Formula; Case; Functional; Remark; ε(0/-1) above EV of bixbyite In2O3 [eV]
O vacancy–N complex near the amorphous Al2O3/bixbyite In2O3(001) interface; a-Al2O3 side of interface 1, d = 1.9 Å; r2SCAN; "one site in one model; one charge is only metastable; the glass itself may hold the carrier; the same calculation in HSE06 missed its lab check"; 2.24